Calculated properties

Formula	Symmetry	Method	Spin polarisation at Fermi level [%]
cubic Os₄P₁₂U	Im3̄	r2SCAN meta-GGA	86
tetragonal CuF₇Rb₃	P4/mbm	r2SCAN meta-GGA	-28
Ba3Al2	Cmmm	r2SCAN meta-GGA	-12
monoclinic Br₈CsK₂Os	P2/m	r²SCAN+rVV10	20
tetragonal Ba₂LaPd	P4/nmm	r2SCAN meta-GGA	8
Tl2AgU2S6	C2/m	r²SCAN+rVV10	100
trigonal AgBa₆P	P3̄1c	r2SCAN meta-GGA	68
tetragonal FeNi₂Pd₉	P4/mmm	r2SCAN meta-GGA	-59
orthorhombic CoCsS₃U	Cmcm	r²SCAN+rVV10	-100
monoclinic AmO₈P₂Sn	C2/m	r2SCAN meta-GGA	98
orthorhombic CuRbS₃U	Cmcm	r2SCAN meta-GGA	100
NiPd5	Cmmm	r2SCAN meta-GGA	-45